Simulation summary

Task: estimate the PBEsol+D3(BJ) result for the neutral N self-interstitial (N_i) in rhombohedral Al2NP in R3m (+0.75% biaxial epitaxial strain on (0001) (ordered-phase indexing), 28-atom simulation cell, elemental phases as reference) (remark: doubtful: it includes the strain energy of another functional's geometry).
Answer: E_f -0.29 eV